Simulation summary

DFT-PBEsol predicts that the (010) surface of monoclinic C4Mo2TiZr (#12) (7.7 Å slab) has a specific surface energy of 3.18 J m-2. DFT-PBEsol gives a neutral H interstitial in TiHf2NbC4 (P2/m) (32-atom cell, from the pure elements) a defect formation energy of 1.05 eV. DFT-r2SCAN gives the (010) surface of orthorhombic O3VZn (#63) (15.2 Å slab) an ionization energy of 5.74 eV. PBEsol+D3 gives a neutral gallium-site vacancy (next to 3 As and 1 P) in trigonal AlAs3Ga3P (#156) (32-atom simulation cell) a computed largest energy gap near the Fermi level of 0.556 eV and a computed electronic gap between occupied and empty levels of 0.000 eV. DFT-PBEsol gives hafnium on the titanium site in tetragonal Al3RhRu3Ti (#99) (1 out of 4) a substitution energy of 0.32 eV. PET-OMAD-S (machine-learned potential) gives Ge3Si3C8 (R3m) a ΔHf of 0.32 eV per atom. DFT-r2SCAN predicts that tetragonal InZn12 (#139) has an a-axis length of 8.925 angstrom and a unit-cell edge length c of 5.092 angstrom. LDA+SOC gives the (100) surface of tetragonal AlCaGa3 (#107) (13.0 Å slab) a DOS within ~0.2 eV of EF of 0.339 states/eV per atom. DFT-PBEsol gives the (100) surface of tetragonal NTaW (#129) (7.7 Å slab) a computed band gap of 0.00 eV. DFT-HSE06 gives a neutral bromine-site vacancy in rhombohedral BBr2O3RbZn2 (#155) (36-atom supercell, referenced to the pure elements) a defect formation energy of 3.80 eV. DFT-r2SCAN gives tin on the antimony site in orthorhombic Al2Ga2P3Sb (#38) (1 out of 4) (remark: doubtful) a net spin magnetic moment per cell of 0.257 μ_B and a maximum atom-resolved spin moment of 0.045 μ_B. DFT-r2SCAN gives the (11-20) surface of hexagonal C2PSbTi4 (#187) (4.8 Å slab) a DOS within ~0.2 eV of EF of 0.484 states/eV per atom. DFT-HSE06 predicts that Mg2Cd6TeSSe6 (P1) has an average distance from Te to its 4 nearest neighbors of 2.779 angstrom. DFT-r2SCAN gives rhombohedral Ba3Cu3Si2 (#166) an a-axis length of 5.808 angstrom and a unit-cell edge length c of 20.35 angstrom. WC gives the (110) surface of tetragonal BrI2Na3 (#139) (15.7 Å slab) (remark: doubtful: it includes the strain energy of another functional's geometry) a specific surface energy of 0.12 J m-2. DFT-r2SCAN predicts that the (110) surface of orthorhombic AlRbS2 (#40) (7.8 Å slab) has a specific surface energy of 0.59 J m-2. r2SCAN+SOC predicts that cadmium on the silver site in rhombohedral AgInSe2 (#166) (1 out of 7) (remark: doubtful: it includes the strain energy of another functional's geometry) has a substitution energy of -0.97 eV. GAM gives Te substituting for B in In2Ga2BAs5 (I-4m2) (1 in 5) (remark: doubtful: it includes the strain energy of another functional's geometry) a substitution energy of -2.45 eV. DFT-PBEsol gives Cs2Ti2Te3Se (P1) a bulk modulus of 13 GPa. DFT-r2SCAN gives cubic AgPdY2 (#225) a DOS within ~0.4 eV of EF of 0.649 states/eV per atom. DFT-r2SCAN gives neutral antisite tantalum on the titanium sublattice (next to 6 Ta, 4 Ti and 4 W) in monoclinic Ta5Ti5W2 (#12) (36-atom simulation cell) an average outward breathing displacement of the defect's nearest neighbours of 0.005 angstrom and a maximum host-atom displacement of 0.032 angstrom. DFT-HSE06 gives Bi substituting for S (site 1 of 2) in SnHgS2 (P3m1) (1 in 18) (remark: doubtful: it relaxed to a cell whose proportions differ from the given one's by over 8%) a computed largest energy gap near the Fermi level of 0.967 eV, a computed electronic gap between occupied and empty levels of 0.000 eV, a net spin magnetic moment per cell of 0.491 μ_B and a maximum atom-resolved spin moment of 0.131 μ_B. DFT-r2SCAN predicts that bismuth on the antimony site in tetragonal Sb2TiV5 (#115) (1 out of 8) has an a-axis length of 4.970 angstrom, a unit-cell edge length c of 4.957 angstrom, an average bond length at the dopant site (12 nearest neighbors) of 2.815 angstrom and a lattice volume change on a per-atom basis of 0.652 %. DFT-HSE06 predicts that the (100) surface of TlCuBiCl6 (C2) (3.5 Å film) has an ionization energy of 7.30 eV.